Simulation summary

formula, space group, system, theory, remark, result
PrBO3, Pnma, "interstitial Pr, in the growth that favours it most", r2SCAN with HSE06 band edges, -, "formation energy (charge +3, Fermi level at VBM) -5.12 eV; formation energy (charge +2, Fermi level at VBM) -1.18 eV; formation energy (charge +1, Fermi level at VBM) 3.48 eV; formation energy (charge 0, Fermi level at VBM) 8.36 eV; formation energy (charge -1, Fermi level at VBM) 13.53 eV; formation energy (charge -2, Fermi level at VBM) 18.82 eV"
monoclinic ZrTaS4, "C2/m, monoclinic", -, r2SCAN+rVV10, -, computed band gap with SOC 0.00 eV
FeB-type HfSi, -, Ga at infinite dilution, DFT (r2SCAN), it replaces Si, heat of solution ΔH_sol at the solubility limit -0.06 eV; ΔV on adding the solute 2.9 Å³ per solute atom
BaSr2AlO4F, I4/mcm, "(112) surface, ending in half a plane of Al2F2 over O, from the bulk band edges", DFT (r2SCAN), -, IP 4.96 eV
GaN, -, Ca_Ga-Mg_Ga complex, hybrid DFT (HSE06), the host may rearrange around Ca_Ga–Mg_Ga(+1), charge-state transition level (+1/0) referenced to the VBM 0.24 eV; donor ionization energy (+1/0) 2.95 eV
hexagonal Hf5Ge3(10-11) surface, "P6_3/mcm, hexagonal", half a plane of Hf termination above Ge, DFT (r2SCAN), -, specific surface energy 2.03 J/m2
tetragonal PrIrIn5(100) surface, "P4/mmm, tetragonal", 3 In termination above PrIrIn2, DFT (r2SCAN), -, WF 4.42 eV
monoclinic ScGa7N8, "Cm, monoclinic", "Si_Ga, 4b lattice site, (x, y, z) = (0.25, 0.25, 0.5), growth limit where this defect forms most easily", r2SCAN with HSE06 band edges, -, defect formation energy E^f for a mid-gap Fermi level -0.75 eV